HfO2 (Pca21), Ti on Hf's site next to a vacancy of O, charge -1, spin 1/2, on the O site with 4 Hf at a mean 2.18 Å, about C1 symmetry by r2SCAN on HSE06 geometries (remark: the electron may be partly the host's own) => net unpaired spin on all hafnium atoms combined 0.04 electrons, net unpaired spin on all oxygen atoms combined 0.09 electrons, net unpaired spin on all titanium atoms combined 0.87 electrons
amorphous ternary oxide containing indium and zinc in a mole ratio of 1 to 5, O atom (neighbours Zn at 1.91 Å (which has 3 O), Zn at 2.07 Å (4 O), Zn at 2.14 Å (4 O), In at 2.14 Å (5 O); 2.35 Å from the defect) at an O vacancy (charge +2; the missing O was bonded to 1 In and 3 Zn; nearest metals Zn at 1.7 Å, Zn at 1.9 Å, Zn at 2.5 Å, In at 2.7 Å and Zn at 3.3 Å) by HSE06 ΔSCF on r2SCAN geometries (remark: not checked against measurements; a learned potential made the glass; includes a lasting rearrangement of the glass; without the cell's charged background, about 0.2 eV higher per unit of positive charge) => ΔBE(O 1s) relative to the O mean in the defect-free film 0.83 eV
Ru(0001) with a quarter monolayer of atomic oxygen adsorbed at hcp hollows in a (2×2) arrangement, surface O atom (bonded to 3 Ru, and to Nb of the adsorbate; 0.1 Å above the adsorbate-free surface's top heavy atom) beside intact adsorbed NbCl5, surface coverage 0.99 nm⁻² by r2SCAN on r2SCAN+rVV10 geometries => O Bader charge (ground state) -1.01 e, q_Bader(O) with the core hole (hole charge included) -0.72 e
t-HfO2:Gd (P42/nmc) with 12.5% Gd on the cation sublattice and 3.12% charge-compensating V_O on the O sublattice, -2% biaxial strain relative to the polar phase's (001) plane, lowest-energy orientation for this phase, one Hf28Gd4O62 SQS cell by r2SCAN (remark: the same calculation in r2SCAN+rVV10 missed its lab check; the tetragonal cell is distorted, and is tetragonal only on average) => energy above the polar Pca2_1 film -12.3 meV per formula unit
wet-etch step in which H3PO4 in water breaks the Zr-O bond of the ZrO2 cluster model Zr(OH)3-OZr(OH)3, 3 extra explicit H2O, [etchant] = 1 M, incoming ligand coordinates to the metal first by r2SCAN-D4/SMD//B3LYP-D4 (remark: this method missed its lab check; includes the metal's uptake of water; the metal may hold too few waters; forms with a further bridge, which can be much lower, were left out) => ΔG of the product complex vs. separated reactants (25 °C) -106.9 kJ mol⁻¹
TaC (#225), free-standing (110) slab, 0.63 nm thick,, 4-atomic-layer-thick film by PBEsol on rescaled r2SCAN geometries => density of states at the Fermi level 0.337 states/(eV atom)
reaction Mo(PhEt)2* → Mo(PhEt)* + PhEt* on Mo(110) precovered with 1.1 PhEt per nm², 1.75 nm² cell, PhEt: ethylbenzene by rev-vdW-DF2 (remark: this method missed its lab check on clean surfaces' barriers; the clean surface's value is doubtful; only an estimate, as no saddle converged) => difference in gas-referenced transition-state energy between the covered and clean surfaces (covered − clean) 0.41 eV
alpha-Al2O3, Ca–Y defect pair (Ca_Al–Y_Al), charge 0, spin 1/2, about C1 symmetry, nucleus: Ca with 6 O at 2.04 to 2.47 Å, part of the defect, 2.47 Å from the atom with the most spin by r2SCAN on HSE06 geometries (remark: the isotropic part lacks core polarization) => ⁴³Ca Fermi-contact hyperfine constant 3.11 MHz, anisotropic ⁴³Ca hyperfine constant b (A∥ = a + 2b) -0.91 MHz
gas-phase transfer of the allyl ligand from CpNi(allyl) to BCl3, yielding CpNiCl and BCl2CH2CHCH2 by CCSD(T)//ωB97X-D3(BJ) (remark: not checked against measurements; a large T1 diagnostic) => ΔHr(T = 298 K) 41.1 kJ mol⁻¹
gas-phase dissociative ionization e⁻ + ZrH(vinyl)3 → ZrH(vinyl)2 + C2H3⁺ + 2 e⁻ by B2GP-PLYP-D3(BJ)//ωB97X-D3(BJ) (remark: not checked against measurements) => Eth (thermochemical, 0 K) 12.10 eV
CdTe (#216), Cu_i at the core of the undissociated screw dislocation, Burgers vector 1/2⟨110⟩, line along ⟨110⟩, core structure: shuffle set, in the middle of a six-membered ring, one defect per 18.5 Å of line by r2SCAN => nearest-neighbor distance of Cu at the dislocation core, charge state +1 2.45 Å, q_Löwdin(Cu) at the dislocation core, defect charge q = +1 0.41 e, distance from the dislocation core center to the most stable site, q = +1 3.6 Å, percentage excess in Voronoi volume, in the pristine core, at its preferred site in charge state +1 -1.3 %
rhombohedral Sb2Te3, Re-on-Sb substitution (Re_Sb), chemical potentials referenced to the elemental phases by HSE06 (remark: an unsure finite-size correction; a hybrid suits this metal reservoir poorly; not checked against measurements) => E_form at the VBM (q = 0) 1.44 eV, E_form at the VBM (q = -1) 1.88 eV
Si0.5Ge0.5(100)-(2×1), with one Cl on each dimer atom, one impact of a neutral 15 eV Ar atom, incident along the normal, aimed at a point 0.1 Å from the middle of the widest gap between the top atoms, on a line that passes 1.85 Å from Ge 1.2 Å below the top and 0.23 Å from Ge 2.5 Å below the top, slab at 0 K by r2SCAN molecular dynamics (remark: one trajectory, not a mean) => maximum recoil energy Er,max of Cl slab atoms 0.28 eV
TiH2I2 + AlH3 → TiH3I + AlH2I (gas-phase ligand exchange) by collision-limit rate theory on ωB97M-V//ωB97X-D3(BJ) (remark: not checked against measurements; no saddle was found, and the real rate may be far lower; the pair may be trapped as a complex) => common logarithm of an upper bound on the high-pressure-limit reaction probability per collision at 100 °C -4.7, common logarithm of an upper bound on the high-pressure-limit reaction probability per collision at 200 °C -3.6, common logarithm of an upper bound on the high-pressure-limit reaction probability per collision at 300 °C -2.9, common logarithm of an upper bound on the high-pressure-limit reaction probability per collision at 400 °C -2.3
amorphous indium germanium oxide (In:Ge = 5:1 in atomic ratio) with interstitial hydrogen, +1 charge state, OH with O bonded to In×3 (2.17/2.23/2.24 Å), d(H···O) = 1.86 Å to the next O by r2SCAN (remark: a learned potential made the glass; this method's wavenumbers just missed their lab check) => harmonic O–H stretch wavenumber 3454 1/cm, length of the O–H bond 0.981 Å, QTAIM charge of H 0.61 e
polar Pca2₁ phase of HfO2 with 12.5 cat.% Eu and compensating vacancies on 3.12% of O sites, zero external stress, single Hf28Eu4O62 SQS cell, concerted ferroelectric switching by O migration across the cation layers via Pbcm by LDA (remark: not checked against measurements) => ΔEsw (switching barrier) 174.0 meV per formula unit, energy of the switched state referenced to the as-built state, dopants staying on the same sites 25.2 meV per formula unit, spontaneous polarisation along c, taken as half the switched charge 70.1 μC/cm2
In2O3 in the amorphous state, O atom (bonded to 4 In; 2.77 Å from the defect) at an O vacancy holding two H (charge +2; as one H on metal and a hydroxyl; the missing O was bonded to 3 In; nearest metals In at 2.2 Å, In at 2.3 Å, In at 2.4 Å, In at 3.2 Å and In at 3.2 Å) by r2SCAN (remark: not checked against measurements; a learned potential made the glass; without the cell's charged background, about 0.2 eV higher per unit of positive charge; with the core hole its sign may differ) => O 1s binding energy shift in the initial-state approximation, relative to the O mean in the pristine film 0.26 eV, initial-state chemical shift of the O 1s XPS binding energy from the same atom's defect-free value 0.11 eV
reaction Co(CH3CH(CH2)NC(CH3)NCH(CH3)CH3)* → Co* + CH3CH(CH2)NC(CH3)NCH(CH3)CH3* on Co/Si-terminated CoSi(100) precovered with 15.4 Si per nm², slab area 1.56 × 10⁻¹⁴ cm² per cell by harmonic transition-state theory on rev-vdW-DF2 (remark: this method missed its lab check on clean surfaces' barriers; the surface itself rearranges; the layer rearranges into a higher form than its reference, and a lower one may exist; the layer is metastable) => log10 kf(200 °C) in s⁻¹ 1.8, log10 kf(300 °C) in s⁻¹ 3.7, log10 kf(400 °C) in s⁻¹ 5.0
Si(100)-(2×1) surface with all dimers doubly occupied by Br (one per dimer atom), one impact of a neutral 50 eV Ar atom, perpendicular incidence, target point 0.1 Å from the highest Si, line 0.77 Å from Br lying 2.1 Å above the top and 0.10 Å from Si lying at the top, substrate at 0 K by r2SCAN molecular dynamics (remark: not checked against measurements; not converged with the k-mesh; one trajectory, not a mean) => number of bonds of the slab remaining broken among retained atoms, after relaxation 8, number of bonds formed in the slab between the remaining atoms after relaxation 11
amorphous ternary oxide containing gallium and zinc in a mole ratio of 1 to 1, O atom (bonded to 1 Ga and 2 Zn; to 1 Ga and 3 Zn without the defect; 3.07 Å from the defect) at an O vacancy (charge +2; the missing O was bonded to 1 Ga and 3 Zn; nearest metals Ga at 2.2 Å, Zn at 2.7 Å, Zn at 2.8 Å, Zn at 2.8 Å and Zn at 3.1 Å) by r2SCAN (remark: such values missed their lab check; a learned potential made the glass; includes a lasting rearrangement of the glass) => oxygen-17 quadrupolar coupling C_Q 4.11 MHz, electric-field-gradient (EFG) asymmetry η 0.41
amorphous In-Ga-Zn oxide (In:Ga:Zn = 2:1:1), In atom (with a share of the trapped electrons; neighbours O at 2.13, 2.18, 2.23 and 2.28 Å; H at 2.10 Å; nearest metal In at 3.02 Å; 1.98 Å from the defect) at an O vacancy holding one H (charge -1; as H on metal; the missing O was bonded to 2 In and 1 Ga; nearest metals In at 2.0 Å, In at 2.1 Å, Ga at 2.1 Å, Zn at 2.7 Å and Zn at 3.2 Å) by r2SCAN (remark: not checked against measurements; a learned potential made the glass; it may ionize in a larger cell; metals trap two of the electrons, and in HSE06 such forms are almost never as stable as charge +1; without the cell's charged background, about 0.2 eV higher per unit of positive charge; with the core hole its sign may differ) => In 1s binding energy shift in the initial-state approximation, relative to the In mean in the pristine film 0.43 eV, initial-state chemical shift of the In 1s XPS binding energy from the same atom's defect-free value 0.15 eV
polar-face SiO2/4H-SiC interface model 4, C atom (bonded to 1 H at 1.08 Å and 3 C at 1.62 to 1.66 Å; 1.2 Å from the defect's centre; 0.9 Å into the 4H-SiC from the interface at the Si face (0001) of 4H-SiC) at a regular C-C bond with added 2 F (charge -2; 0.2 Å into the amorphous SiO2 from the interface at the Si face (0001) of 4H-SiC) in a stack by PBEsol ΔSCF on HSE06 geometries (remark: atoms' shifts narrowly missed their lab check; one small model of the interface; the passivant doesn't stay bonded at the defect) => C 1s BE shift (reference: mean peak position inside defect-free 4H-SiC) 1.31 eV, ΔE_init(C 1s) relative to the mean binding energy inside defect-free 4H-SiC 0.90 eV, C 1s CLS, final-state part (ref. mean line inside defect-free 4H-SiC) 0.41 eV
3C-SiC (#216), Ni-on-Si substitution (Ni_Si), 3C polytype, charge +1, spin 1/2, about C3v symmetry, nucleus: Ni with 4 C at 1.92 to 1.93 Å, part of the defect and with the most spin by HSE06 (remark: not checked against measurements) => ⁶¹Ni quadrupole coupling constant -42.1 MHz, EFG asymmetry (Vxx − Vyy)/Vzz 0.00
gaseous SiOI, name: iodooxosilicon by binary-encounter-Bethe (BEB) theory on G0W0 levels//ωB97X-D3(BJ) (remark: not checked against measurements) => electron energy at the peak of the ionisation cross section 65 eV